- tetragonal Sr2Ag2SeTeF2 (P4mm): PET-MAD-S 1.6 (machine-learned potential) bulk modulus 55 GPa
- tetragonal ScNb2Si2 (P4/mbm): HSE volume 16 Å³/atom
- orthorhombic TiPtCu2 (Cmcm): SOGGA11 volume 14 Å³/atom
- monoclinic Na4PdPtSe4 (Cm): SevenNet-0 (machine-learned potential) energy of formation -0.8 eV/atom